First-principles data

formula  case  functional  remark  ¹⁷O quadrupolar coupling constant C_Q [MHz]
amorphous InGaZnO4 (cooled at 3 K/ps)  O atom (bonded to 2 In and 2 Zn at 2.04 to 2.17 Å), defect-free, quenched sample 5  r2SCAN with semicore states  such values missed their lab check; a learned potential made the glass  3.33